Simulation summary

compound, space group, case, method, result
Ti2SiGe, C2/m, "(100) surface, 4.3 Å film", PBEsol, γ_surf 1.13 J m-2
sodium metagermanate (Na₂GeO₃), Cmc2₁, "Sb_Ge center, 1 out of 6", PBEsol, net spin magnetic moment per cell 1 Bohr magnetons; largest on-site spin moment 0.173 Bohr magnetons